First-principles data

compound  space group  case  method  remark  result
Ti2Co3Al  Cmmm  (100) surface, 4.1 Å slab  PBEsol+DMFT  -  largest lasting magnetic moment of any d shell in the paramagnetic regime 0.282 μB; maximum instantaneous local moment of a d shell 1.626 μB; mass enhancement m*/m 1.387
Mn4AlGe  Pmc21  -  PBEsol+DMFT  -  largest lasting magnetic moment of any d shell in the paramagnetic regime 2.954 μB; maximum instantaneous local moment of a d shell 3.265 μB
CrTi3C2N2  P4mm  -  PBEsol+DMFT  -  largest lasting magnetic moment of any d shell in the paramagnetic regime 2.442 μB; maximum instantaneous local moment of a d shell 2.822 μB
ilmenite-type ZnTiO3  R-3  Zn-site Ni, 1 of 8 replaced  PBEsol+DMFT  -  largest lasting magnetic moment of any d shell in the paramagnetic regime 1.849 μB; maximum instantaneous local moment of a d shell 1.895 μB
Fe6AlGe  P-6m2  -  PBEsol+DMFT  -  largest lasting magnetic moment of any d shell in the paramagnetic regime 1.585 μB; maximum instantaneous local moment of a d shell 2.241 μB
HfRhP  P31m  -  PBEsol+DMFT  -  largest lasting magnetic moment of any d shell in the paramagnetic regime 0.063 μB; maximum instantaneous local moment of a d shell 1.195 μB
B-V2O5  -  O-site C (site 1 of 3), 10% C-doped  PBEsol+DMFT  -  largest lasting magnetic moment of any d shell in the paramagnetic regime 0.113 μB; maximum instantaneous local moment of a d shell 1.521 μB
Ni3Si  Pm-3m  Au substituting for Si, 25% Au  PBEsol+DMFT  -  largest lasting magnetic moment of any d shell in the paramagnetic regime 0.131 μB; maximum instantaneous local moment of a d shell 1.005 μB
TiMnCrO6  P312  -  PBEsol+DMFT  not the ground state  largest lasting magnetic moment of any d shell in the paramagnetic regime 2.859 μB; maximum instantaneous local moment of a d shell 3.077 μB
CaNb6Sn6  P6/mmm  Sn-site In (site 1 of 3), 1 of 12 replaced  PBEsol+DMFT  -  largest lasting magnetic moment of any d shell in the paramagnetic regime 0.120 μB; maximum instantaneous local moment of a d shell 1.747 μB
TiCu2Al  Fm-3m  Al-site Ga, 1 of 8 replaced  PBEsol+DMFT  -  largest lasting magnetic moment of any d shell in the paramagnetic regime 0.154 μB; maximum instantaneous local moment of a d shell 1.662 μB
Co7Pt  Fm-3m  -  PBEsol+DMFT  -  largest lasting magnetic moment of any d shell in the paramagnetic regime 1.081 μB; maximum instantaneous local moment of a d shell 1.724 μB; mass enhancement m*/m 2.645
CaPtPdGa2  P4/nmm  neutral Ga-on-Ca antisite defect, 30 atoms per supercell  PBEsol+DMFT  -  largest lasting magnetic moment of any d shell in the paramagnetic regime 0.005 μB; maximum instantaneous local moment of a d shell 0.698 μB
CaCrF5  C2/c  -  PBEsol+DMFT  -  largest lasting magnetic moment of any d shell in the paramagnetic regime 2.933 μB; maximum instantaneous local moment of a d shell 3.014 μB
HfTa2Nb5N8  P1  neutral N vacancy (site 7 of 8), 32-atom cell  PBEsol+DMFT  -  largest lasting magnetic moment of any d shell in the paramagnetic regime 0.111 μB; maximum instantaneous local moment of a d shell 1.614 μB
MnC6N6H8O2  C2/m  neutral H monovacancy (site 3 of 3), 46 atoms per supercell  PBEsol+DMFT  -  largest lasting magnetic moment of any d shell in the paramagnetic regime 4.793 μB; maximum instantaneous local moment of a d shell 4.815 μB
Y2V2O7  C2/m  (110) surface, 5.3 Å slab  PBEsol+DMFT  -  largest lasting magnetic moment of any d shell in the paramagnetic regime 0.813 μB; maximum instantaneous local moment of a d shell 1.599 μB
SrRhNiGa2  I-4m2  (100) surface, 8.2 Å slab  PBEsol+DMFT  -  largest lasting magnetic moment of any d shell in the paramagnetic regime 0.060 μB; maximum instantaneous local moment of a d shell 1.132 μB; mass enhancement m*/m 1.116
PdAu2  R-3m  -  PBEsol+DMFT  -  largest lasting magnetic moment of any d shell in the paramagnetic regime 0.025 μB; maximum instantaneous local moment of a d shell 0.640 μB; mass enhancement m*/m 1.038
MoInO4  Cmmm  (010) surface, 10.2 Å slab  PBEsol+DMFT  -  largest lasting magnetic moment of any d shell in the paramagnetic regime 0.928 μB; maximum instantaneous local moment of a d shell 1.668 μB
TaVAl6  P4/mmm  Al-site Ge (next to 8 Al and 4 V), 8.33% Ge-doped  PBEsol+DMFT  -  largest lasting magnetic moment of any d shell in the paramagnetic regime 0.503 μB; maximum instantaneous local moment of a d shell 1.933 μB
La2Co4Ge3As  P4mm  neutral As self-interstitial, 30 atoms per supercell  PBEsol+DMFT  -  largest lasting magnetic moment of any d shell in the paramagnetic regime 0.534 μB; maximum instantaneous local moment of a d shell 1.455 μB
Mn3CoP4  Pm  -  PBEsol+DMFT  -  largest lasting magnetic moment of any d shell in the paramagnetic regime 0.507 μB; maximum instantaneous local moment of a d shell 1.908 μB; mass enhancement m*/m 1.462
ErMn2Si2  I4/mmm  (100) surface, 7.7 Å slab  PBEsol+DMFT  -  largest lasting magnetic moment of any d shell in the paramagnetic regime 2.852 μB; maximum instantaneous local moment of a d shell 3.147 μB
TiN  -  Ti-site Re, 1 of 16 replaced  PBEsol+DMFT  -  largest lasting magnetic moment of any d shell in the paramagnetic regime 0.123 μB; maximum instantaneous local moment of a d shell 1.426 μB
SbVS4  C2/m  2D sheet, thickness 1 layer  PBEsol+DMFT  -  largest lasting magnetic moment of any d shell in the paramagnetic regime 1.588 μB; maximum instantaneous local moment of a d shell 2.180 μB; mass enhancement m*/m 3.248
InMnF3  P-1  Bi substituting for Mn, 1 in 6  PBEsol+DMFT  not the ground state  largest lasting magnetic moment of any d shell in the paramagnetic regime 4.916 μB; maximum instantaneous local moment of a d shell 4.925 μB
CrTiCN  P-1  -  PBEsol+DMFT  -  largest lasting magnetic moment of any d shell in the paramagnetic regime 1.822 μB; maximum instantaneous local moment of a d shell 2.463 μB
Heusler FeCo2Ga  -  Fe-site Pt, 1 of 8 replaced  PBEsol+DMFT  -  largest lasting magnetic moment of any d shell in the paramagnetic regime 2.619 μB; maximum instantaneous local moment of a d shell 2.818 μB
CoI3  C2/m  sheet, 1 layer  PBEsol+DMFT  -  largest lasting magnetic moment of any d shell in the paramagnetic regime 0.030 μB; maximum instantaneous local moment of a d shell 1.285 μB
Fe4Al3Ge  P4/mmm  Zn substituting for Al (site 2 of 2), 1 in 12  PBEsol+DMFT  -  largest lasting magnetic moment of any d shell in the paramagnetic regime 0.644 μB; maximum instantaneous local moment of a d shell 1.746 μB
YCuO3  Pnma  neutral O monovacancy (next to 1 Cu), 40 atoms per supercell  PBEsol+DMFT  -  largest lasting magnetic moment of any d shell in the paramagnetic regime 0.646 μB; maximum instantaneous local moment of a d shell 0.946 μB